First-principles data

We ran PET-OMAD-S (machine-learned potential) on Cu4Zr2TeS5 [#8] and found that its shear modulus (Hill average) is 23.18 GPa, its Young's modulus (Hill average) is 61.64 GPa, its highest zone-centre vibration of the computed cell is 386.8 cm⁻¹, its Poisson's ratio (Hill average) is 0.329, its longitudinal speed of sound in a polycrystal is 4.193 km/s and its transverse speed of sound in a polycrystal is 2.115 km/s.

When a (110)-oriented surface of ordered In0.5Al0.5S [#12] (15.2 Å thin film) is calculated with SevenNet-0 (machine-learned potential), the surface energy is 0.38 J/m2.

We ran HSE06 on a (101)-oriented surface of AgBiOSe [#129] (11.0 Å thin film) and found that its mean distance to the nearest neighbour is 2.463 Å, its distance between the film's outermost nuclei is 10.82 Å and its shortest distance between two atoms is 2.128 Å.

We ran v2-sregTM on CaNiSb2 [#129] and found that its density of states within about 0.4 eV of the Fermi level is 0.565 states/eV per atom.

When a neutral Zr-site vacancy (site 2 of 2) in Pb3Zr2TiO9 [#156] (periodic cell with 30 atoms) is calculated with PBEsol (remark: doubtful: the moment doesn't fit the electron count, so bands are partly filled on this k-mesh), the net spin moment of the cell is 3.038 μB and the largest spin moment on one atom is 0.867 μB.

We ran BEEF-vdW on S replacing O (site 2 of 3) in Sr2Hf3O8 [#12] (sublattice concentration 1/16) and found that its theoretical widest gap near the Fermi level is 3.908 eV and its theoretical gap between filled and empty levels is 3.908 eV.

When a neutral Ga-site vacancy in Ti2GaC [#166] (periodic cell with 64 atoms) is calculated with HSE06, the density of states within about 0.4 eV of the Fermi level is 0.286 states/eV per atom.

When Sc substituting for Ti in TiRhAs [Pnma] (1 in 8) is calculated with r2SCAN, the lattice constant a is 6.381 Å, the lattice constant b is 3.828 Å, the lattice constant c is 7.421 Å, the mean distance from the doped site to its 15 nearest neighbours is 2.996 Å and the change in volume per atom is 1.116 %.

We ran PBEsol on V4Fe5Ga [P4/mmm] and found that its volume is 11.4 Å³/atom.

We ran HSE06 on the (100) surface of YCoGe2 [Cmcm] (10.2 Å film) and found that its work function is 4.14 eV.

When La2Ni3IrGe4 [P4mm] is calculated with HSE06, the density of states within about 0.4 eV of the Fermi level is 0.471 states/eV per atom.

We ran HSEsol on MnPt3O6 [Cmmm] (remark: not the ground state) and found that its theoretical widest gap near the Fermi level is 1.156 eV, its theoretical gap between filled and empty levels is 1.156 eV and its largest spin moment on one atom is 4.463 μB.